Computed values

ωB97M-V//PBE0-D3(BJ) gives the gas-phase reaction Ta(OEt)5 → Ta(OH)(OEt)4 + C2H4 (remark: not checked against measurements) a 298 K reaction enthalpy of 63.9 kJ/mol, a ΔG<sub>rxn</sub> at 298 K and 1 bar of 15 kJ/mol, a ΔG<sub>rxn</sub> at 500 K and 1 bar of -21 kJ/mol and a ΔG<sub>rxn</sub> at 700 K and 1 bar of -56 kJ/mol.
optB88-vdW//rev-vdW-DF2 gives the reaction CH3CH2CH3* → CH3CH2CH2* + H* on Al/Rh-terminated RhAl(110) (remark: the same calculation in rev-vdW-DF2 missed its lab check) an intrinsic activation energy of the surface step, from the adsorbed reactant of 0.94 eV and a transition-state energy relative to the gas-phase reactant of 0.51 eV.
DD-r2SCAN predicts that interstitial Ag in beta-trisilicon tetranitride (net spin 1 μB at charge 0 and 0 μB at charge -1) (remark: such values missed their lab check) has a relaxation energy in charge state 0, from the equilibrium geometry of charge state -1 of 1.10 eV, a Huang–Rhys S of the final charge state 0 after a vertical transition at the geometry of charge state -1 of 22, an effective vibrational energy ħΩ of the charge 0 state along the 0/-1 configuration coordinate of 44 meV, a relaxation energy in charge state -1, from the equilibrium geometry of charge state 0 of 0.87 eV, a Huang–Rhys S of the final charge state -1 after a vertical transition at the geometry of charge state 0 of 17 and an effective vibrational energy ħΩ of the charge -1 state along the 0/-1 configuration coordinate of 43 meV.
scalar-relativistic r2SCAN predicts that the C + La system (two neutral atoms in free space) (lowest electronic state found, positive if the La end is positive) has a dipole moment at a separation of 0.45 Å of 1.07 D, a dipole moment at a separation of 0.5 Å of 1.71 D, a dipole moment at a separation of 0.6 Å of 1.07 D, a dipole moment at a separation of 0.7 Å of 1.19 D, a dipole moment at a separation of 0.8 Å of 0.91 D and a dipole moment at a separation of 0.9 Å of 0.89 D.
rev-vdW-DF2 with HSE06 band edges gives a Si-on-Te substitution in rhombohedral diantimony tritelluride (on the 3a site with 6 Sb neighbours at a mean 3.17 Å, with the pure elements as reservoirs) (remark: an unsure finite-size correction; not checked against measurements) a defect formation energy at mid-gap of 1.21 eV and a preferred defect charge q with the electron chemical potential at mid-gap of -2 e.
r2SCAN predicts that an O atom (bonded to 1 In and 2 Ga; to 2 In and 2 Ga without the defect; 3.11 Å from the defect) at an O vacancy (charge +2; the missing O was bonded to 4 In; nearest metals In at 2.0 Å, In at 2.2 Å, In at 2.5 Å, Ga at 3.2 Å and In at 3.5 Å) in amorphous indium-gallium oxide (1:2 In:Ga) (remark: not checked against measurements; a learned potential made the glass; includes a lasting rearrangement of the glass; without the cell's charged background, about 0.2 eV higher per unit of positive charge; with the core hole its sign may differ) has an O 1s binding energy shift without final-state effects, relative to the O average in the defect-free film of 0.18 eV and an initial-state oxygen 1s core-electron binding energy minus that of the same atom without the defect of -0.16 eV.
rev-vdW-DF2 predicts that an S atom at an interstitial site inside a suspended 2H-MoS<sub>2</sub> monolayer (remark: the same atoms are lower as another defect; such values missed their lab check) has a (2+/+) charge transition level above the VBM of -0.23 eV, a (2+/+) charge transition level below the CBM of 1.96 eV, a Fermi-level position of the +2/+1 charge-state transition, with the vacuum level as zero of -6.39 eV, a (+/0) charge transition level above the VBM of 0.30 eV, a (+/0) charge transition level below the CBM of 1.43 eV and a Fermi-level position of the +1/0 charge-state transition, with the vacuum level as zero of -5.86 eV.
HSE06 on r2SCAN geometries gives slip by 1/3[-12-10] on (10-10) in SiC (space group P63mc) (between atomic planes 1.78 Å apart) (remark: not checked against measurements) an unstable stacking fault energy γ<sub>usf</sub> with relaxation only normal to the slip plane of 4346 mJ/m².
transition-state theory on optB88-vdW//r2SCAN+rVV10 predicts that the reaction O-H* + HfCp(NMe2)3 → O-Hf(C5H5)(NMe2)2* + HNMe2 (HfCp(NMe2)3 = (cyclopentadienyl)tris(dimethylamido)hafnium) at a full inhibitor layer of ethanol (bound by EtOH + OH* → C2H5O* + H2O; 5.9 per nm²), less one molecule per cell, on amorphous HfO<sub>2</sub> with 6.7×10¹⁴ OH/cm² (1.19 nm² cell, gas at 10 Pa) (remark: not checked against measurements; one patch of a glass that a learned potential made; with estimated vibrations) has an Arrhenius activation energy referenced to the adsorbed state at 250 °C of 2.22 eV, a base-10 logarithm of the unimolecular rate constant from the adsorbed state in s⁻¹ at 250 °C of -13.3 and a log10 of the reaction probability per impingement at T = 250 °C of -24.2.
r2SCAN on r2SCAN+rVV10 geometries predicts that a surface N atom (bonded to 3 Al, and to Mo of the adsorbate; 0.1 Å above the adsorbate-free surface's top heavy atom) beside intact adsorbed MoO2Cl2 on clean AlN(10-10) slab (coverage 1.08 per nm²) (remark: partly dissociated, with a bond stretched by over 18%; at best metastable, as a reacted form is lower) has a N Bader charge (ground state) of -1.96 e and a final-state Bader charge of N, including the core-hole charge of -1.57 e.
optB88-vdW//r2SCAN+rVV10 predicts that the reaction MoF6 → MoF5* + F* at a full inhibitor layer of trimethoxy(propyl)silane (bound by Si(nPr)(OMe)3 → SiC5H13O2* + CH2O* + ½ H2; 2.0 per nm²) on W(110) (clean surface) (1.48 nm² cell) (remark: not checked against measurements; from a constrained structure, not a true saddle; the inhibitors move aside, over an unknown barrier) has an E<sub>TS</sub> − E(separated reactants) of -2.42 eV and a shift of the transition-state energy by the inhibitor, inhibited less uninhibited surface, each at its best site of 0.29 eV.
LDA predicts that polar o-ZrO<sub>2</sub> (Pca2_1) with a cation sublattice that is 12.5% Nb and 3.12% vacant, the vacancies compensating the Nb (stress-free, one quasi-random Zr27Nb4O64 cell, uniform polarization reversal with the polar and spacer layers swapping roles) (remark: not checked against measurements) has a ferroelectric switching barrier of 45.5 meV per formula unit, an energy offset of the reversed-polarization state from the starting state, without dopant migration of 7.3 meV per formula unit and a ferroelectric polarization P<sub>s</sub> along c, half of the total reversal 2P_s of 59.8 μC/cm2.